First-principles data

Formula; Space group; System; Theory; Remark; Result
hexafluoroacetylacetone (enol) adsorbed on Ge(100)-(2×1), with one Cl on each dimer atom; -; undissociated, 0.78 molecules/nm²; RPBE-D3//r²SCAN+rVV10; not checked against measurements; energy of adsorption, negative when adsorption is favorable -0.28 eV
the gas-phase addition MoO2F2 + Si2H6 → MoO(SiH3O)(SiH3)F2; -; -; transition-state theory with Eckart tunneling on ωB97M-V//ωB97X-D3(BJ); "not checked against measurements; may be far slower at low pressure"; "log₁₀ reaction probability per collision (100 °C, high-pressure limit) -21.4; log₁₀ reaction probability per collision (200 °C, high-pressure limit) -18.0; log₁₀ reaction probability per collision (300 °C, high-pressure limit) -15.8; log₁₀ reaction probability per collision (400 °C, high-pressure limit) -14.2"
sapphire (aluminum oxide); -; interstitial H adjacent to F replacing O, ground-state configuration in each charge state; DD-r²SCAN; "the pair may not be bound; not checked against measurements"; "relaxation volume of the defect with charge +2, electron chemical potential at the VBM 6.5 Å³; defect relaxation volume in charge state +2 at EF = E_CBM 22.6 Å³; slope of defect formation energy vs. (001) biaxial tensile strain, charge state +2, Fermi level at VBM 69 meV/%; strain sensitivity of the defect formation energy under [100] uniaxial tensile stress, signed minimum over orientations (q = +2, Fermi level at VBM) 13 meV/%; formation energy change per unit tensile strain under [100] uniaxial stress, highest value over orientations, q = +2, EF at the valence band maximum 32 meV/%"
gaseous TaCl5(SMe2); -; -; PBE0-D3(BJ); -; "shortest Ta–Cl bond distance between the central atom and a ligand 2.266 Å; longest Ta-Cl bond length, centre to ligand 2.339 Å; coordination bond length Ta-S, central atom to ligand 2.734 Å; IAO net atomic charge on the central tantalum atom 1.25 e; Bader charge of the central Ta atom 2.62 e"
surface step RuCl(CO)2(ads) → RuCl(CO)(ads) + CO(ads) on CsCl-structured RuSi(110) with mixed Ru/Si termination; -; -; optB88-vdW//rev-vdW-DF2; this method puts whole depositions too far uphill; surface reaction energy ΔE, each adsorbate in its own cell -0.07 eV
homogeneous gas-phase protolytic reaction between SnCl4 and HI producing SnCl3I and HCl; -; -; CCSD(T)//ωB97X-D3(BJ); "the same calculation in ωB97M-V missed its lab check on activation energies; its basis overbinds saddles with such heavy atoms, so the barrier is probably too low"; enthalpic barrier at 298 K from infinitely separated reactants along the singlet reaction path 76.0 kJ mol⁻¹
zinc-blende BP; F-43m; Ti on B's site, charge +1, Ti relaxed off the site, no free-carrier scattering; HSE06 (partly with r²SCAN force constants) + T-matrix and Boltzmann transport; "the same calculation in r2SCAN missed its lab check on dopants that give free carriers; from a small supercell, whose images affect the defect strongly"; "threshold defect concentration (10% decrease in lattice thermal conductivity κ_lat, 300 K) 1.3e+18 cm^-3; threshold defect concentration (50% decrease in lattice thermal conductivity κ_lat, 300 K) 2.5e+19 cm^-3"
dried amorphous SiO2, with strained, exposed Si and 1.4 free OH per nm²; -; reaction O-H* + Ru(tmm)(CO)3 → O-Ru(CO)3(tmm·H)* (Ru(tmm)(CO)3 = tricarbonyl(trimethylenemethane)ruthenium), 1.45 nm² cell, gas at 10 Pa; transition-state theory on rev-vdW-DF2//r²SCAN+rVV10; "this method missed its lab check on sticking probabilities; a lower path may exist; one patch of a glass that a learned potential made; the saddle covers only part of the step; the saddle may be that of another motion; the slab has a lower form"; "Arrhenius activation energy of the reaction from the adsorbed state at 250 °C 0.78 eV; log10 of the surface reaction rate constant relative to the adsorbed state, k in s⁻¹, T = 250 °C 5.2; lg(k_rev/s⁻¹), T = 250 °C 3.7; lg(rf / s⁻¹) per site, reverse reaction excluded, T = 250 °C -4.1"
a-In-Ga-O (cation ratio In:Ga = 1:2); -; "O atom (of a hydroxyl; neighbours Ga at 1.89 Å (which has 4 O), Ga at 2.00 Å (5 O); H at 0.973 Å; 0.97 Å from the defect) at an O vacancy holding two H (charge +2; as one H on metal and a hydroxyl; the missing O was bonded to 4 Ga; nearest metals Ga at 1.8 Å, Ga at 2.0 Å, Ga at 2.2 Å, Ga at 2.2 Å and Ga at 3.3 Å)"; HSE06 ΔSCF on r²SCAN geometries; "a learned potential made the glass; without the cell's charged background, about 0.2 eV higher per unit of positive charge"; O 1s core-level binding energy shift relative to the O average in the defect-free film 1.97 eV
silicon; -; substitutional Sc, charge 0, spin 1/2, about Cs symmetry, nucleus: Si with 4 Si at 2.32 to 2.36 Å, 2.32 Å from the atom with the most spin, mean of 2 alike; HSE06; "sensitive to the k-mesh; rough, as it's sensitive to the k-mesh; the isotropic part lacks core polarization"; "isotropic HFCC of ²⁹Si 7.01 MHz; ²⁹Si anisotropic hyperfine parameter b (with A∥ = a + 2b) -2.71 MHz"
amorphous In-Ga-Zn-O (In:Ga:Zn = 3:1:2); -; "H atom (neighbours In at 1.94 Å (which has 4 O), In at 2.02 Å (4 O), In at 2.15 Å (5 O); nearest O at 2.46 and 2.76 Å) at an O vacancy holding two H (charge 0; as two H on metals; the missing O was bonded to 4 In; nearest metals In at 1.9 Å, In at 2.2 Å, In at 2.4 Å, In at 2.4 Å and Ga at 3.4 Å)"; LAK on r²SCAN geometries; "such values missed their lab check, which had only other elements; a learned potential made the glass"; "²H NMR quadrupolar coupling parameter C_Q 0.043 MHz; asymmetry ηQ of the quadrupole coupling tensor 0.77"
wet-etch step in which HF in water breaks the Si-N bond of the SiCN cluster model Si(NH2)3-N(CH3)SiH3; -; with 3 extra explicit water molecules and 1 M etchant, via an associative route; ωB97M-V/SMD//B3LYP-D4; this method missed its lab check; "Gibbs free energy of the reactant complex relative to the separated reactants at 25 °C -3.2 kJ mol⁻¹; relative Gibbs energy of TS1 (Si-F formation, 25 °C, separated reactants taken as zero) 13.0 kJ mol⁻¹; Gibbs free energy of the first intermediate (adduct) relative to the separated reactants at 25 °C -38.2 kJ mol⁻¹; ΔG of the second intermediate vs. separated reactants (adduct, 25 °C) 4.6 kJ mol⁻¹; Gibbs energy ΔG of transition state 3 (hydrogen transfer step) with respect to infinitely separated reactants at 25 °C 8.1 kJ mol⁻¹; free energy of adduct intermediate IM3 with respect to the isolated reactants at 25 °C -13.1 kJ mol⁻¹"
amorphous In-Ga-Zn oxide (In:Ga:Zn = 4:2:3); -; "Ga atom (bonded to 4 O and 1 H; to 4 O without the defect; 2.06 Å from the defect) at interstitial H (charge -1; as H on metal; nearest metals In at 1.9 Å, Ga at 2.0 Å, Ga at 2.1 Å, Ga at 2.8 Å and Zn at 3.4 Å)"; HSE06 on r²SCAN geometries; "such values missed their lab check; a learned potential made the glass; usually not the lowest form at this charge"; NQCC C_Q for Ga-71 20.2 MHz
aqueous reaction of H2O2 with Ge(GeH3)3-GeH3 (a model cluster for germanium) that oxidizes the Ge–Ge bond; -; single-step oxidation in 1 M etchant, 3 extra water molecules treated explicitly; ωB97M-V/C-PCM//B3LYP-D4; "this method missed its lab check; B3LYP-D4 and ωB97M-V disagree, so the saddle may be misplaced; probably too high, as this functional overestimates saddles with a long O-O bond; ωB97M-V's barriers for Ge and SiGe are far above those from measured etch rates"; "effective activation Gibbs energy at 25 °C (maximum rise above the lowest preceding minimum, reactants included) 183.1 kJ mol⁻¹; per-bond log10 TST rate (rate in s⁻¹) for 1 M etchant at T = 25 °C -19.3"
titanium aluminide; P4/mmm; randomly distributed substitutional Ti on Al sites, c = 5.9/100 per lattice site, or 12% relative to Al sites only; PBEsol; -; "root-mean-square displacement of atoms from their ideal lattice positions 0.04 Å; largest principal strain against the perfect crystal at equal volume (in any cell, uncertain by up to 2 points) 1.8 %"
polar orthorhombic (Pca21) HfO2 with Ca on 3.12% of the cation sites and compensating vacancies on 1.56% of the O sites; -; stress-free, one quasi-random Hf31CaO63 cell, uniform polarization reversal through the tetragonal structure; LDA; "the same calculation in r2SCAN+rVV10 missed its lab check; real films switch at far lower fields"; "intrinsic coercive field from the maximum slope of the switching path, forward 13.8 MV/cm; intrinsic Ec from the steepest slope of the path (backward) 12.3 MV/cm"
a-SiO2 with OH:Si = 1:6 (Si36O75H6 cell); -; reaction Si-OH + H2 → Si-H + H2O of one molecule with one Si-OH bond, on average for 3 bonds taken as representative; PBE0-D3(BJ) on r²SCAN+rVV10 geometries; "barely checked against measurements; the glass is a bond-switching model; probably about 0.2 eV too low, to judge by coupled cluster on molecules"; "ΔE‡ (relative to the separated gas molecule and glass) 2.27 eV; activation energy Ea from the lowest-energy pre-reaction state at the bond 2.28 eV"
Al7BN8; Cm; Na on B's site, an ordered alloy, in the growth that favours it most, with chemical potentials relative to the elements of -0.03 eV for Na and -1.72 eV for B; r²SCAN with HSE06 band edges; "the host itself is unstable; the chemical potentials are unsure; not converged with the cell's size; not checked against measurements"; "energy of formation for net charge -2 with the electron chemical potential at the VBM 4.93 eV; defect formation energy at mid-gap -0.16 eV"
initially bare α-MoO3(010), after adsorbing 7.0 HF per nm²; -; reaction HF(g) → HF(surface, split or whole), 1.29 nm² cell; (RPA+rSE)@PBEsol//r²SCAN+rVV10; "not checked against measurements; a rebuilt layer, which a real surface needn't reach; rSE may overbind here; the slab may be too thin"; mean energy of reaction for building up this coverage from zero -0.58 eV
platinum; Fm-3m; interstitial N, NH3 and H2 partial pressures of 1 bar each, compound formation neglected; r²SCAN+rVV10 on rescaled r²SCAN geometries; "the same calculation in r2SCAN missed its lab check on heats of solution; run without spin, though r2SCAN would give the crystal moments"; "log10 of the nitrogen solubility (atoms per host atom) at 100 °C -34.0; log10 of the nitrogen solubility (atoms per host atom) at 400 °C -18.3; log10 of the nitrogen solubility (atoms per host atom) at 800 °C -10.8"
Si(001) surface covered with SiO2; -; Si dangling bond (backed by three Si, a model of the Pb1 centre) with added O near the interface, Si side of interface 2, d = 0.7 Å; HISS; "one site in one model; the site was built around H, so may be tight; a lower structure may be missing; the passivant also bonds to other atoms; the defect moves or rebonds away from this site; not checked against measurements"; "binding energy Eb referenced to an isolated O atom, positive for a bound state, with the defect charge unchanged at +1 6.23 eV; energy required to remove O as a free atom with EF at the top of the Si valence band 6.17 eV"
amorphous phase of InGaZnO4 (270 K/ps quench); -; "O atom (neighbours Ga at 1.88 Å (which has 4 O), Zn at 2.02 Å (4 O), Zn at 2.07 Å (4 O), In at 2.35 Å (5 O); 2.53 Å from the defect) at interstitial H (charge -1; as H on metal; nearest metals Zn at 1.6 Å, In at 1.8 Å, Ga at 2.5 Å, Zn at 3.0 Å and In at 3.2 Å)"; r²SCAN; "not checked against measurements; a learned potential made the glass; usually not the lowest form at this charge; without the cell's charged background, about 0.2 eV higher per unit of positive charge; with the core hole its sign may differ"; "initial-state contribution to the O 1s binding energy shift from the average over O atoms in the defect-free film 0.34 eV; initial-state oxygen 1s core-electron binding energy minus that of the same atom without the defect -0.51 eV"
an interstitial O2 molecule in amorphous In-Ga-Zn oxide (In:Ga:Zn = 3:2:1); -; at a site beside a void where it rests at charge 0 as a triplet O2 molecule, with O bonded to no metal, and O bonded to In at 2.39 Å; HSE06 (relaxed in HSE06); "a learned potential made the glass; not checked against measurements, and a related check on crystals missed; one site in one model"; "E_CBM - E(2-/0) 0.82 eV; E_CBM - E(1-/0) 0.95 eV; E_CBM - E(2-/1-) 0.68 eV"
iridium adatom on the (111) face of fcc iridium; -; unreconstructed surface; PBEsol; the same calculation in r2SCAN missed its lab check; "activation energy for migration 0.40 eV; activation energy of diffusion, formation plus migration 2.45 eV"